## bixbyite diindium trioxide, Ir_In defect, S6-symmetric In site, charge +1, 1 unpaired electron, no free-carrier scattering, 1e20 defects/cm³
r²SCAN + T-matrix and Boltzmann transport results
remark: this method missed its lab check on dopants that give free carriers; the defect's scattering is probably a little low; leaves out scattering by the defect's spin or reorientation
lattice thermal conductivity at room temperature with defect scattering from force-constant changes only: 12.8 W/(m·K)